Calculations on a C atom (in C8H8O2Ru; bonded to 2 H and 2 C; one of 2 alike) of reacted tricarbonyl(1,3-cyclohexadiene)ruthenium (split into C8H8O2Ru (on Ru) and CO (on Ru)) on bare Ru(0001) (coverage 0.99 per nm²) with RPBE ΔSCF on r2SCAN+rVV10 geometries (remark: not checked against measurements; other products may be lower; a charge-transfer final state, so the main line may lie higher) yield a core-level C 1s binding-energy shift (relative to C bonded to 2 H and 2 C in gaseous Ru(chd)(CO)3, after adding the adsorbate-free surface's work function) of -1.06 eV.